Simulation summary

Task: estimate the r²SCAN+rVV10 result for orthorhombic Lu2FeC4 (Ibam).
Answer: magnetization M 0.00 μ_B/atom

Task: estimate the the study of adsorption in BEEF-vdW (on RPBE's structures) result for the (0001) surface of hexagonal FeGe (P6/mmm).
Answer: standard deviation of the hydrogen adsorption energy over the BEEF-vdW ensemble 0.07 eV, standard deviation of the nitrogen adsorption energy over the BEEF-vdW ensemble 0.26 eV and Bayesian error estimate (BEEF-vdW) for the difference in hydrogen and nitrogen adsorption energies 0.23 eV

Q: What does r²SCAN+U give for Ba7CrTi20O36 (P1)?
A: The density ρ is 5.29 g/cm3 and the energy relative to the most stable decomposition products is 101 meV/atom.

Q: What does r2SCAN meta-GGA give for monoclinic PbB2Se4 (P2_1/c)?
A: The bulk elastic modulus is 21 GPa.

Q: What does r²SCAN+rVV10 give for orthorhombic BaErAgSe3 (Cmcm)?
A: The heat of formation is -1.81 eV atom⁻¹.

Q: What does derived from HSE06, and from the study of doping limits (r²SCAN, against HSE06's band edges) give for cubic BaSnO3 (Pm-3m)?
A: The width of the Fermi-level window between the doping limits is 3.50 eV.

Task: estimate the r2SCAN meta-GGA result for rhombohedral Hf7N (R-3).
Answer: heat of formation -0.44 eV atom⁻¹

Q: What does r2SCAN meta-GGA give for an isolated Ge impurity in cubic Ti16Fe15Ge (Fm-3m) (remark: with the Ge on Ti)?
A: The dissolution energy per dopant atom at saturation is 1.32 eV.

Q: What does r2SCAN meta-GGA give for an interstitial N atom in orthorhombic Ta2Nb3 (Fmmm)?
A: The binding energy of an extra nitrogen atom to the host lattice is 2.96 eV, the lattice volume expansion due to a single nitrogen interstitial is 7.3 Å³ and the Δμ_tot of the cell upon incorporation of a single N atom is 0.00 μB.

Task: estimate the r²SCAN+rVV10 result for orthorhombic SbAsS3 (Pnma).
Answer: equilibrium crystal shape (ECS) elongation 1.28, equilibrium crystal shape (ECS) flatness 1.38, relative area of the most exposed facet family in the Wulff construction 36 %, weighted surface energy of the Wulff shape 0.26 J/m2, energy of formation for a particle 5 nanometres in size -0.157 eV atom⁻¹ and sphericity (Wulff construction) 0.879

Q: What does an optimally tuned hybrid (PBE-based) give for cubic In3AlP4 (P-43m)?
A: The tuned amount of Fock exchange in the short range is 23.2 % and the spread of the WF selected for tuning is 3.49 Å².

Task: estimate the r²SCAN+rVV10 result for MgPtIn4 (I4/mcm).
Answer: bulk elastic modulus 76 GPa